Within DFT (r2SCAN), trigonal Pd2ZrO6 (P-31m, trigonal) is found to have a rate of change of the band gap with pressure of 11.5 meV/GPa, a theoretical V(dE_g/dV) of -2.44 eV, a theoretical a_V (lowest direct gap) of -2.44 eV and a bulk modulus under hydrostatic loading of 213 GPa.

C4H14N2O6P2Zn2 (P21/c) was studied in r²SCAN+rVV10, where its rate of change of the band gap with pressure equals 55.4 meV/GPa, its theoretical V(dE_g/dV) equals -1.26 eV, its theoretical a_V (lowest direct gap) equals -1.39 eV and its bulk modulus under hydrostatic loading equals 22.7 GPa.

Within DFT (r2SCAN), Ba3Sr4(BO3)3F5 (P63mc) is found to have a rate of change of the band gap with pressure of 24.8 meV/GPa, a theoretical V(dE_g/dV) of -1.87 eV, a theoretical a_V (lowest direct gap) of -1.97 eV and a bulk modulus under hydrostatic loading of 75.4 GPa.

orthorhombic SrNiPdO4 (Imma, orthorhombic) was studied in r²SCAN+U, where its rate of change of the band gap with pressure equals -11.5 meV/GPa, its theoretical V(dE_g/dV) equals 1.15 eV, its volume scaling exponent of the magnetic moment equals -0.03 and its bulk modulus under hydrostatic loading equals 101 GPa.